DFT results

At the TM level, the (11-20) surface of La3P2S (space group P-3m1) (6.3 Å film) shows an average DOS within approximately ±0.2 eV of the Fermi level of 0.461 states/eV per atom.
At the HSE level, a slab cut parallel to the (0001) plane of Mg4PdZn2 (about 7 Å thick (on the ordered crystal's own axes)) shows an average DOS within approximately ±0.2 eV of the Fermi level of 0.316 states/eV per atom.
At the HSE level, the YScIr (001) surface (space group Pnma) (17.1 Å film) shows an average DOS within approximately ±0.2 eV of the Fermi level of 0.645 states/eV per atom.
According to GGA-PBEsol, the (10-10) surface of Sr2PtIn6 (space group P-3m1) (11.2 Å film) (remark: doubtful) has an average DOS within approximately ±0.2 eV of the Fermi level of 0.439 states/eV per atom.
According to r2SCAN+SOC, the La2RhAs2 (11-20) surface (space group P6_3/mmc) (8.5 Å film) has an average DOS within approximately ±0.2 eV of the Fermi level of 0.676 states/eV per atom.
According to r²SCAN, HfNbCS (space group P-6m2) has an average DOS within approximately ±0.2 eV of the Fermi level of 0.330 states/eV per atom, a G_Hill of 124.2 GPa, a modulus of elasticity (Hill average) of 307.1 GPa, a C11 of 338.8 GPa, a C12 of 103.5 GPa and a C13 of 126.8 GPa.
According to r²SCAN, the TaAu (101) surface (space group P4/mmm) (11.8 Å film) has an average DOS within approximately ±0.2 eV of the Fermi level of 0.682 states/eV per atom.
At the HISS level, the SrAgCu (100) surface (space group I-4m2) (4.3 Å film) (remark: doubtful) shows an average DOS within approximately ±0.2 eV of the Fermi level of 0.312 states/eV per atom.
According to HSE, SrCa2Ga2 (space group I4/mmm) has an average DOS within approximately ±0.2 eV of the Fermi level of 0.622 states/eV per atom.
According to GGA-PBEsol, MgZrPtAg (space group F-43m) has an average DOS within approximately ±0.2 eV of the Fermi level of 0.686 states/eV per atom, a ⟨vF⟩ of 4.221 10⁵ m/s, a G_Hill of 37.88 GPa, a modulus of elasticity (Hill average) of 103.8 GPa, a C11 of 164.3 GPa and a C12 of 118.4 GPa.
According to r²SCAN, MgAu2Ga (space group P6_3/mmc) has an average DOS within approximately ±0.2 eV of the Fermi level of 0.206 states/eV per atom.
According to r²SCAN, the Nb8Au (100) surface (space group I4/mmm) (19.3 Å film) has an average DOS within approximately ±0.2 eV of the Fermi level of 1.015 states/eV per atom.